With DFT (r2SCAN), we obtain for Sb1 Se1 Th1 (No. 129) an electrical resistivity at 300 K of 20.1 micro-ohm cm.

Calculations on Al2 Cu3 Pd4 (No. 139) with DFT (r2SCAN) yield a cell volume per atom of 13.3 Å3/atom.

With r2SCAN+rVV10, we obtain for Gd1 Si3 Zn1 (No. 107) (remark: the magnetic order is undecided) a net magnetization of 0.00 Bohr magnetons per atom.

Calculations on Cu5 Sn2 Te7 (No. 5) with r2SCAN+rVV10, from the optical spectrum yield a Drude plasma energy ħω_p of 2.37 eV.

Calculations on Ir1 O6 Sc3 (No. 148) with hybrid DFT (HSE06) yield a theoretical smallest valence-to-conduction band separation at the same k-point of 3.88 eV, a theoretical density of 6.03 g/cm^3 and an E_compound − E_competing phases of 33 meV atom⁻¹.

Calculations on K1 O8 S2 Sc1 (No. 12) with r2SCAN+rVV10 yield a theoretical density of 2.67 g/cm^3, an E_compound − E_competing phases of -24 meV atom⁻¹ and a cohesive energy per atom of 5.09 eV per atom. Experimentally, it has a density of 2.58 g/cm³ (monoclinic, KFe(SO4)2 type, X-ray density).

Calculations on Li3 O10 V5 (No. 2) with r2SCAN+U yield a G of 69 GPa and an E of 167 GPa.

Calculations on Cd2 Cu1 O8 P2 (No. 2) with r2SCAN+U yield a ΔHf of -2.03 eV per atom.